Simulation summary

[r2SCAN] NbSbO5 (P-1), V(O)^×, in the oxygen-rich limit: formation energy = 2.86 eV
[r2SCAN+rVV10] MgSc2HfTe6 (Fdd2): density = 5.92 g/cm³, energy above competing phases = 45 meV/atom, cohesive energy = 4.37 eV/atom
[r2SCAN] Cu2S (P-31c), (20-21) surface: surface energy = 0.07 J/m2
[r2SCAN+D4] GeSi4As (R-3m): calculated band gap = 0.53 eV
[r2SCAN] PbScO2 (R-3m): magnetic moment = 0.00 μB/atom
[r2SCAN+U] MnHf3Se7 (P-3): shear modulus = 24 GPa, Young's modulus = 59 GPa
[HSE06] Ir2TeS3 (Pnma): calculated band gap = 1.26 eV
[r2SCAN] CmC2 (Cmcm): shear modulus = 87 GPa, Young's modulus = 220 GPa
[r2SCAN] ScMgPd2 (Fm-3m): bulk modulus = 112 GPa
[r2SCANh] Bi3HfGeTa11O36 (P1): magnetic moment = 0.00 μB/atom
[r2SCAN+rVV10] CdZnIn4Se4S4 (F-43m): magnetic moment = 0.00 μB/atom
[r2SCAN] Sr2ZnGe3(PO4)6 (P1): formation energy = -2.38 eV/atom
[r2SCAN] Mn5Al8 (C2/m): formation energy = -0.27 eV/atom [experiment: Mn5Al8 (R3m): formation enthalpy = -40.8 kcal/mol (298 K)]
[r2SCAN] Ca3InTe4 (Pm-3m): formation energy = -1.52 eV/atom
[HSE06] Mg2SnO4 (Pnma): formation energy = -2.18 eV/atom
[r2SCAN] Hf2In2C (R-3m): shear modulus = 59 GPa, Young's modulus = 151 GPa
[r2SCAN] BaCaLa6Cu4N8 (Amm2): bulk modulus = 102 GPa
[r2SCAN] Hf5Ru8In5 (I4/m): density = 11.60 g/cm³, energy above competing phases = 143 meV/atom, cohesive energy = 5.68 eV/atom, states at Fermi level = 0.54 per eV per atom
[r2SCAN] Na2TaW5N8 (P-6m2): density = 12.39 g/cm³, energy above competing phases = 3 meV/atom, cohesive energy = 6.20 eV/atom, states at Fermi level = 0.23 per eV per atom
[r2SCAN] ZrMo3N6 (P63/mcm): formation energy = -0.77 eV/atom
[r2SCAN] PaCo4B (P6/mmm): calculated band gap = 0.00 eV
[PET-MAD, on structures that it relaxed and DFT didn't] LaRu2ZnP (P4/nmm), (112) surface (remark: on (112), next to La, Ru and Zn): barrier to splitting gaseous N2 by a learned potential, which relaxed the structures = 1.43 eV, barrier to splitting adsorbed N2 by a learned potential, which relaxed the structures = 2.28 eV, transition-state energy for splitting N2 by a learned potential, which relaxed the structures = 1.43 eV, energy of N2's fragments side by side by a learned potential, which relaxed the structures = -0.66 eV
[r2SCAN] Sn2B2O7 (C2/m): formation energy = -2.08 eV/atom
[r2SCAN] TiV4MnRu2 (P4/mmm) (remark: the magnetic order is undecided): magnetic moment = 0.00 μB/atom
[r2SCAN] TiVRe10N6 (P-6m2), Vac(N)^×, in the nitrogen-rich limit: formation energy = 0.38 eV
[the study of doping limits (r2SCAN, against HSE06's band edges)] TiGe2Si9N16 (Pm): p-type doping limit above the valence-band top = 0.02 eV, n-type doping limit below the conduction-band bottom = -0.40 eV
[r2SCAN] Bi6IrO12 (R-3), (21-31) face (remark: perhaps lowered by a distortion): surface energy = 0.43 J/m2
[r2SCAN] Co5Ni4Al11 (R-3m): calculated band gap = 0.00 eV
[r2SCAN+rVV10] Zn2TlSb2 (I4cm): magnetic moment = 0.00 μB/atom
[r2SCAN] KCuPtS3 (C2/m): magnetic moment = 0.00 μB/atom
[r2SCAN] NiMoN2 (P63/mmc), V(N)^×: change of the net moment by a vacancy = 0.42 μB
[r2SCAN+rVV10] Cu2CdSnPo4 (I-42m): formation energy = -0.03 eV/atom